Simulation summary

Crystal  Space group  System  Method  Result  lab value
tetragonal CuN2RbTi  P-4m2  -  DFT-PBEsol  cell parameter a 3.564 Å; unit-cell edge length c 6.416 Å; D_calc 4.583 g/cm³; average distance from each atom to its closest neighbor 2.186 Å  -
orthorhombic O5SnW  Amm2  -1% biaxial strain in the (010) plane  DFT-PBEsol  cell parameter a 3.770 Å; cell length b 3.816 Å; unit-cell edge length c 13.42 Å; D_calc 6.582 g/cm³; average distance from each atom to its closest neighbor 1.889 Å; shortest center-to-vertex distance in the O coordination polyhedron 1.768 Å  -
Pt2SSeTe2  Pm  +2% biaxial strain in the (001) plane  rev-vdW-DF2  cell parameter a 5.078 Å; cell length b 3.980 Å; unit-cell edge length c 6.663 Å; D_calc 9.329 g/cm³; average distance from each atom to its closest neighbor 2.570 Å; shortest center-to-vertex distance in the S coordination polyhedron 2.475 Å  -
PtNiGeSi  Pm  at 15 GPa  DFT-PBE  cell parameter a 5.336 Å; cell length b 3.471 Å; unit-cell edge length c 5.807 Å; D_calc 10.95 g/cm³; average distance from each atom to its closest neighbor 2.331 Å; shortest center-to-vertex distance in the Ge coordination polyhedron 2.297 Å  -
hexagonal AlB5N6  P-62m  +4.5% biaxial strain in the (0001) plane  PBE+D3(BJ)  cell parameter a 4.732 Å; unit-cell edge length c 6.351 Å; D_calc 2.225 g/cm³; average distance from each atom to its closest neighbor 1.552 Å; shortest center-to-vertex distance in the B coordination polyhedron 1.474 Å; largest B–ligand distance in the first coordination shell 1.592 Å  -
monoclinic GeN8Si5  Pm  +1.5% biaxial strain in the (001) plane  DFT-r2SCAN  cell parameter a 7.774 Å; cell length b 2.978 Å; unit-cell edge length c 7.652 Å; D_calc 3.536 g/cm³; average distance from each atom to its closest neighbor 1.742 Å; shortest center-to-vertex distance in the Ge coordination polyhedron 1.806 Å  -
klockmannite cupric selenide  P63/mmc  -  DFT-PBEsol  cell parameter a 3.968 Å; unit-cell edge length c 17.21 Å; D_calc 6.052 g/cm³; average distance from each atom to its closest neighbor 2.352 Å; shortest center-to-vertex distance in the Cu coordination polyhedron 2.291 Å; largest Cu–ligand distance in the first coordination shell 2.444 Å  a = 3.94, c = 17.25 Å (klockmannite, approximately B18 type, subcell; superstructure a'=12a), density = 6 g/cm³
theta-tantalum(III) nitride  P-6m2  -  DFT-PBEsol  cell parameter a 2.926 Å; unit-cell edge length c 2.873 Å; D_calc 15.19 g/cm³; average distance from each atom to its closest neighbor 2.218 Å  a = 2.933, c = 2.864 Å (WC type, formed under pressure); TaN (hexagonal, P-62m): density = 14.1 g/cm³ (directly measured, not X-ray density)